formula	symmetry	system	functional	remark	result
orthorhombic Ga$_{2}$PAs	Pmn2$_{1}$	+1% (001) biaxial strain	GFN1-xTB (tight binding)	without LO-TO splitting	highest-frequency Γ mode without LO–TO splitting 315 1/cm
monoclinic TiNbMo$_{2}$N$_{4}$	Cm	-	r2SCAN meta-GGA	-	mean atomic volume 10.2 Å^3/atom
cubic Sr$_{2}$ZrTiO$_{6}$	Fm$\bar{3}$m	+3% uniaxial deformation along [111]	PBEsol0	-	calculated band gap 4.58 eV
hexagonal Y$_{4}$P$_{2}$S$_{3}$	P$\bar{6}$m2	-	MACE-MPA-0 (machine-learned potential)	-	ΔH$_{f}$ -1.54 eV per atom